Computed values

Task: estimate the r²SCAN+rVV10 result for rhombohedral Sb2Te3 (R-3m).
Answer: K$_{0}$ 31 GPa
Experiment gives it a bulk modulus of 44.8 GPa (single crystal).

Task: estimate the r²SCAN result for AlSc$_{6}$CoO$_{12}$ (R$\bar{3}$).
Answer: K$_{0}$ 195 GPa

Q: What does r²SCAN give for InMg$_{3}$B$_{2}$ (P3m1)?
A: The K$_{0}$ is 75 GPa.

Task: estimate the r²SCAN result for GaZnGeN$_{3}$ (C222).
Answer: K$_{0}$ 192 GPa

Task: estimate the r²SCAN+rVV10 result for delta-GeS2 (I41/acd).
Answer: K$_{0}$ 18 GPa
When GeS2 (amorphous) is measured, the bulk modulus is 13.5 GPa.

Task: estimate the r²SCAN result for PoO$_{2}$ (Pa$\bar{3}$).
Answer: K$_{0}$ 177 GPa

Task: estimate the r²SCAN result for ThPbTeO$_{6}$ (P2$_{1}$2$_{1}$2$_{1}$).
Answer: K$_{0}$ 121 GPa

Q: What does r²SCAN give for K (P63/mmc)?
A: The K$_{0}$ is 3 GPa.
When K (bcc, Im-3m) is measured, the bulk modulus is 3.1 GPa (298 K).